First-principles data

potassium lanthanum hafnium oxide (KLaHf₂O₆) in Pmm2 by MACE-MPA-0 (machine-learned potential) -> lowest optical phonon at the zone centre (negative if imaginary) 42.81 cm⁻¹
ordered AlP₀.₅As₀.₅ in P-4m2, -1% [110] uniaxial strain by GW (G₀W₀@PBEsol) -> calculated band gap 1.97 eV
Zr₃N₂O₃ in Cmc2₁ by PBEsol -> hole mass (harmonic mean over directions) 1.785 m_e
strontium hexaboride (SrB₆) in Pm-3m by PBEsol -> density 3.485 g/cm³, mean distance to the nearest neighbour 1.889 Å, lattice constant a 4.173 Å, mean distance from the Sr site to its 24 nearest neighbours 3.069 Å [measured: density 3.39 g/cm³, a = 4.2 Å (CaB6 type (D21))]
ordered Nb₀.₅Ta₀.₅W in P2/m, (001) plane strained biaxially by -0.8% by PET-OMat-S (machine-learned potential) -> energy relative to the unstrained cell 1.780 meV/atom, mean in-plane stress, positive in tension -2.139 GPa
lead titanium tin oxide (PbTi₂SnO₆) in P4/mmm by B3LYP -> calculated band gap 2.66 eV
TaNb2N3 in Cmcm, Cmcm order with 56% unlike pairs by PBE -> volume 10.7 Å³/atom
potassium magnesium scandium nitride (KMgScN₂) in P-4m2, pressurized to 3 GPa by PBE -> calculated smallest direct gap 2.616 eV